{"formula": "Mo (molybdenum)", "sg": "No. 229", "case": "W-F complex (substitutional W and off-center substitutional F on two Mo sites), 108-site supercell, pair separation 3.44 Å, lattice-site separation 2.73 Å, no common host neighbors, F coordinated by 5 Mo", "xc": "DFT (r2SCAN)", "d_min(F-Mo) [angstrom]": 2.18, "F off-site displacement [angstrom]": 1.05}